Si(110), with one H on each top Si atom, reaction Si-H* + GeH4 → Si-GeH3* + H2, 1.25 nm² cell; ωB97M-V//r2SCAN+rVV10 (remark: r2SCAN+rVV10 missed its lab check on barriers); transition-state energy relative to the adsorbed state: 2.85 eV; energy of the transition state with respect to the separated reactants: 2.66 eV
α-cristobalite SiO2(101) with 4.9 single silanols per nm², reaction O-H* + SiH3(NiPr2) → O-SiH2(NiPr2)* + H2 (first ligand exchange), 1.63 nm² cell; r2SCAN+rVV10 (remark: this method missed its lab check on barriers); barrier height ΔE‡ referenced to the adsorbed reactant state: 1.56 eV; barrier height measured from the separated reactants: 0.69 eV; back-reaction barrier from the surface-bound products: 2.29 eV; overall barrier for reaction and desorption, taken as the largest uphill energy difference from any earlier to any later state: 1.56 eV
H-covered Si(001)-2×1, with its top three layers of Ge, reaction H* + H* → H2(g) (recombinative desorption) at neighbouring atoms of two dimers in one row (Ge-H and Ge-H), 2.36 nm² cell; HSE06-D3(BJ)//r2SCAN+rVV10 (remark: r2SCAN+rVV10 missed its lab check on barriers; no saddle was found); activation energy barrier (Ea): 1.72 eV